MACE-MPA-0+D3(BJ) (machine-learned potential) gives GeHf$_2$O$_8$Si in Cm, No. 8 an ω$_{max}$(Γ) of the simulation cell of 1001 1/cm. AM05 gives MgO an ω$_{max}$(Γ) of the simulation cell of 527.9 1/cm. DFT (r2SCAN) predicts that GeMg$_4$N$_8$Si$_2$Sn in P1, No. 1 has an ω$_{max}$(Γ) of the simulation cell of 890.2 1/cm and an energy of mixing ΔE$_{mix}$ (reference states: Mg$_2$GeSiN$_4$ and Mg$_2$SnSiN$_4$, both in space group P21) of 5.589 meV atom⁻¹. PET-OMAD-S (machine-learned potential) predicts that AlIn$_3$N$_4$ in Pm, No. 6 has an ω$_{max}$(Γ) of the simulation cell of 657.8 1/cm. MACE-MPA-0 (machine-learned potential) gives Ba$_2$O$_6$TiZr in Fm$\bar{3}$m, No. 225 an ω$_{max}$(Γ) of the simulation cell of 736.6 1/cm. PBEsol+D3(BJ)-ATM predicts that Ga$_4$P$_3$Sb in P$\bar{4}$3m, No. 215 has an ω$_{max}$(Γ) of the simulation cell of 346.8 1/cm. PET-MAD-S 1.6+D3(BJ) (machine-learned potential) gives Ca$_3$I$_8$Pb in P$\bar{3}$m1, No. 164 an ω$_{max}$(Γ) of the simulation cell of 210.4 1/cm and an energy of mixing ΔE$_{mix}$ (reference states: PbI$_2$ and CaI$_2$, both in space group P$\bar{3}$m1) of -2.658 meV atom⁻¹. PET-OMat-S (machine-learned potential) predicts that LiN$_4$Na$_3$NbSc in Pm, No. 6 has an ω$_{max}$(Γ) of the simulation cell of 603.3 1/cm.